First-principles data

Q: What does DFT (PBEsol) give for a film with its surfaces parallel to the (001) planes of BaMgAg (≈9-Å-thick layer with the outermost Ba substituted by Ca, indices in the ordered crystal's lattice basis)?
A: The average nearest-neighbor distance is 2.919 Å, the geometric thickness (center to center of the outermost atoms) is 7.318 Å and the minimum distance d_min from a substitution site to any atom in the rest of the slab is 3.079 Å.

Task: estimate the DFT (r2SCAN) result for the (010) surface of Ga4NP2As in Cm (3.7 Å film).
Answer: average nearest-neighbor distance 2.082 Å, geometric slab thickness excluding atomic radii 3.287 Å and smallest interatomic separation 1.847 Å

Task: estimate the DFT (r2SCAN) result for the (110) surface of cubic MgYNiCu in No. 216 (9.2-Å-thick slab).
Answer: average nearest-neighbor distance 2.621 Å, geometric slab thickness excluding atomic radii 7.691 Å and smallest interatomic separation 2.607 Å

Task: estimate the DFT (r2SCAN) result for the (110) surface of monoclinic Ta4MoVC6 in No. 12 (8.8-Å-thick slab).
Answer: average nearest-neighbor distance 2.036 Å, geometric slab thickness excluding atomic radii 7.973 Å and smallest interatomic separation 1.905 Å

Q: What does hybrid DFT (HSE06) give for the (100) surface of monoclinic Mg2C3 in No. 12 (9.3-Å-thick slab)?
A: The average nearest-neighbor distance is 1.687 Å, the geometric slab thickness excluding atomic radii is 9.086 Å and the smallest interatomic separation is 1.313 Å.

Task: estimate the hybrid DFT (HSE06) result for the (100) surface of orthorhombic Zn2GaNO2 in No. 36 (4.8-Å-thick slab).
Answer: average nearest-neighbor distance 1.900 Å, geometric slab thickness excluding atomic radii 3.022 Å and smallest interatomic separation 1.889 Å

Task: estimate the DFT (PBEsol) result for the (11-20) surface of Hf2AsP in P63/mmc (5.5 Å film).
Answer: average nearest-neighbor distance 2.493 Å, geometric slab thickness excluding atomic radii 3.965 Å and smallest interatomic separation 2.413 Å

Q: What does DFT (r2SCAN) give for the (11-20) surface of trigonal LaAlSi2 in No. 164 (4.2-Å-thick slab)?
A: The average nearest-neighbor distance is 2.588 Å, the geometric slab thickness excluding atomic radii is 2.318 Å and the smallest interatomic separation is 2.441 Å.